Simulation summary

otherwise clean Si(001)-2×1, band of the bend of SiH bonded to three Si (2 modes per cell) at the reacting site before the step H* + Cl* → HCl(g) (at neighbouring atoms of two dimers in one row (Si-H and Ge-Cl)), 2.4 nm² cell by rev-vdW-DF2 (remark: not checked against measurements) → infrared intensity (per cell, field normal to the surface) 0.0 km/mol
Q³ α-cristobalite SiO2(101) surface (4.9 SiOH nm⁻²), band of the Si-O stretch of O bonded to Hf and Si (mixed with the Hf-O stretch of O bonded to Hf and Si; one mode per cell) at the reacting site before the step O-HfCl3* + N2H4 → O-HfCl2(NHNH2)* + HCl (earlier: HfCl4 binds at O-H and loses Cl as HCl), 1.6 nm² supercell by rev-vdW-DF2 (remark: not checked against measurements) → infrared intensity (per cell, field normal to the surface) 350 km/mol
Ge(110) covered with hydrogen except at the reacting site, band of the Ge-H stretch of GeH bonded to three Ge (one mode per cell) at the reacting site before the step PH3(g) → PH2* + H* (at two bonded surface atoms (bare Ge and bare Ge)), 1.4 nm² supercell by DFT-PBEsol (remark: not checked against measurements) → infrared intensity (per cell, field normal to the surface) 15 km/mol
β-Si3N4(0001) (NH2: 6.0 nm⁻², NH: 6.0 nm⁻²), band of the N-H stretch of weakly hydrogen-bonded NH bonded to two Si (9 modes per cell), 1.5 nm² supercell by rev-vdW-DF2 (remark: not checked against measurements) → infrared intensity (per cell, field normal to the surface) 110 km/mol
hydroxylated monoclinic HfO2(-111), with 2.3 terminal OH and 2.3 bridging OH per nm², band of the antisymmetric Mo-C stretch of C bonded to Mo and O (mixed with the skeletal bend at Hf bonded to seven O; the higher in wavenumber of 2 such; 2 modes per cell) at the reacting site after the step Mo(CO)6 → Mo(CO)5* + CO, 1.3 nm² cell by DFT-PBEsol (remark: not checked against measurements; the product may have lower forms; rough, from few k-points) → infrared intensity (per cell, summed over both in-plane directions) 64 km/mol
hydroxyl-covered (0001) face of alpha-Al2O3 with 15.3 bridged OH groups/nm², band of the Mo-O stretch of O bonded to Al and Mo (one mode per cell) at the reacting site before the step O-MoF5* + H2O → O-MoF4(OH)* + HF (earlier: MoF6 binds at O-H and loses F as HF), 1.4 nm² supercell by DFT-PBEsol (remark: not checked against measurements) → infrared intensity (per cell, field normal to the surface) 140 km/mol
4H-SiC(0001) passivated with one OH group per surface silicon, band of the bend of OH bonded to Si (3 modes per cell) at the reacting site before the step O-H* + SiMe3(NMe2) → O-SiMe3* + HNMe2, 1.0 nm² supercell by r²SCAN+rVV10 (remark: not checked against measurements; an idealized termination) → infrared intensity (per cell, field normal to the surface) 110 km/mol